Simulation summary

When monoclinic 1T'-WTe2 is calculated with r2SCAN+rVV10, the volume is 26 Å^3/atom.
We ran r²SCAN on CaMgS2 in P4/mmm and found that its calculated smallest valence-to-conduction band separation at the same k-point is 3.02 eV.
When CeCaAs2 in R-3m is calculated with r2SCAN+rVV10, the formation energy from the elements is -1.5 eV per atom.
When Al2AgLaSi in Imm2 is calculated with r²SCAN, the ρ × λ (worst axis) is 34.6 ×10⁻¹⁶ Ω m².
We ran r²SCAN on InZnAg6 in P4/mmm and found that its reflectance at a wavelength of 450 nm is 78 %, its reflectance at a wavelength of 550 nm is 80 %, its reflectance at a wavelength of 633 nm is 84 % and its reflectance at a wavelength of 650 nm is 83 %.
We ran r2SCAN+rVV10 on AuRb3O in P63/mmc and found that its energy above hull (E_hull) is 19 meV per atom, its atomization energy per atom is 2.59 eV per atom, its mass per unit volume is 4.94 g cm⁻³ and its SOC-corrected formation energy is -0.732 eV per atom.
We ran r2SCAN+rVV10 on C9H14Cl6N2O4 in P21 and found that its average electron effective mass is 3.30 m_e.
When V5Al8 in Cm is calculated with r²SCAN, the V 3d PDOS per atom integrated over occupied states is 4.0, the DOS-weighted average of E − E_F over occupied V 3d states is -1.70 eV, the Al 3p PDOS per atom integrated over occupied states is 2.2 and the DOS-weighted average of E − E_F over occupied Al 3p states is -3.76 eV.